We ran r2SCAN+rVV10//rev-vdW-DF2 on the reaction Ir(MeCp)(cod)* → Ir(cyclo[CCH2CH2CHCHCH2CH2CH])(MeCp)* + H* on Ir(211) precovered with 1.1 (MeCp) per nm² (1.82 nm² cell, cod: 1,5-cyclooctadiene) (remark: the same calculation in rev-vdW-DF2 missed its lab check on clean surfaces' barriers; it binds differently on the clean surface) and found that its difference in gas-referenced transition-state energy between the covered and clean surfaces (covered − clean) is 0.55 eV.